Simulation summary

Compound	System	Method	Remark	Result
clean Cu$_2$O(111) slab	N atom (bonded to 2 C and Si, and to Cu of the surface) of intact adsorbed SiMe3(NMe2), coverage 0.81 × 10¹⁴ cm⁻²	r2SCAN+rVV10	another termination may be more stable; the surface is metastable, as it has a lower form	nitrogen–carbon bond length 1.49 Å; nitrogen–silicon bond length 1.84 Å; adsorbate–substrate bond distance d(N–Cu) 1.97 Å; vertical distance above the highest heavy atom of the adsorbate-free surface 1.7 Å
pristine bixbyite-type In$_2$O$_3$(111)	Cl atom (in Cl3Hf; bonded to Hf) of reacted HfCl4 (split into Cl3Hf (on In and O) and Cl (on In)), coverage 0.56 × 10¹⁴ cm⁻²	HSE06 ΔSCF on r2SCAN+rVV10 geometries	its lab check passed, but had no case like this; other products may be lower	Cl 2p3/2 binding energy (referenced to the vacuum level of the adsorbate-free surface, calibrated to one measured line) 203.63 eV